compound, space group, functional, result
Rb3Pb2PaO6, P-3m1, r2SCAN, quadrupole coupling size (O) 3.32 MHz; highest NQR line (O) 0.995 MHz
BaZnCoF6, C2/c, r2SCAN+U, quadrupole coupling size (Zn) 1.04 MHz; highest NQR line (Zn) 0.296 MHz; field gradient Vzz (Co) 9.27 ×10²¹ V/m²; field gradient's asymmetry (Co) 0.05; quadrupole coupling size (Co) 94.1 MHz; highest NQR line (Co) 20.2 MHz
SrMg8Al4, I4/mmm, r2SCAN, quadrupole coupling size (Al) 2.02 MHz; highest NQR line (Al) 0.550 MHz
K2AuAs, Cmcm, r2SCAN+rVV10, quadrupole coupling size (As) 78.0 MHz; highest NQR line (As) 39.1 MHz
CaLaPdGe2, C2/m, r2SCAN, quadrupole coupling size (La) 19.4 MHz; highest NQR line (La) 4.02 MHz; field gradient Vzz (Pd) 8.76 ×10²¹ V/m²; field gradient's asymmetry (Pd) 0.07; quadrupole coupling size (Pd) 140 MHz; highest NQR line (Pd) 41.9 MHz
NbV5Ga2, Pbam, r2SCAN, quadrupole coupling size (Ga) 8.50 MHz; highest NQR line (Ga) 4.27 MHz
Li2LaNpO6, R-3, r2SCAN, quadrupole coupling size (O) 1.96 MHz; highest NQR line (O) 0.576 MHz
C26H26Br2CuN6O2S2, P-1, r2SCAN+rVV10, quadrupole coupling size (O) 7.02 MHz; highest NQR line (O) 1.91 MHz; field gradient Vzz (S) -23.1 ×10²¹ V/m²; field gradient's asymmetry (S) 0.78; quadrupole coupling size (S) 38.8 MHz; highest NQR line (S) 21.3 MHz
CaPdPt2B, P4/mmm, r2SCAN, quadrupole coupling size (Pd) 116 MHz; highest NQR line (Pd) 34.8 MHz; field gradient Vzz (B) 0.80 ×10²¹ V/m²; field gradient's asymmetry (B) 0.00; quadrupole coupling size (B) 0.783 MHz; highest NQR line (B) 0.392 MHz
CsNaMg2Sb2, P4mm, r2SCAN+rVV10, quadrupole coupling size (Na) 2.90 MHz; highest NQR line (Na) 1.45 MHz; field gradient Vzz (Mg) -0.63 ×10²¹ V/m²; field gradient's asymmetry (Mg) 0.21; quadrupole coupling size (Mg) 3.03 MHz; highest NQR line (Mg) 0.900 MHz
RbSb(CO3)2, C2/c, r2SCAN, quadrupole coupling size (Sb) 389 MHz; highest NQR line (Sb) 111 MHz; field gradient Vzz (C) 2.60 ×10²¹ V/m²; field gradient's asymmetry (C) 0.79
VNiPd, Imm2, r2SCAN, quadrupole coupling size (Ni) 11.2 MHz; highest NQR line (Ni) 5.86 MHz; field gradient Vzz (Pd) 5.64 ×10²¹ V/m²; field gradient's asymmetry (Pd) 0.21; quadrupole coupling size (Pd) 89.9 MHz; highest NQR line (Pd) 26.8 MHz
TiPtBi, R-3m, r2SCAN+rVV10, quadrupole coupling size (Bi) 124 MHz; highest NQR line (Bi) 20.7 MHz
MnZrTaO6, P42nm, r2SCAN+U, quadrupole coupling size (Zr) 33.1 MHz; highest NQR line (Zr) 9.84 MHz; field gradient Vzz (Ta) -26.5 ×10²¹ V/m²; field gradient's asymmetry (Ta) 0.40; quadrupole coupling size (Ta) 2028 MHz; highest NQR line (Ta) 428 MHz
Ca4TiTa3N8, R-3m, r2SCAN, quadrupole coupling size (Ta) 309 MHz; highest NQR line (Ta) 66.2 MHz
ordered Sr0.5Ca0.5AuSb, P-3m1, r2SCAN+rVV10, quadrupole coupling size (Ca) 0.206 MHz; highest NQR line (Ca) 0.044 MHz; field gradient Vzz (Sb) -21.4 ×10²¹ V/m²; field gradient's asymmetry (Sb) 0.00; quadrupole coupling size (Sb) 281 MHz; highest NQR line (Sb) 84.4 MHz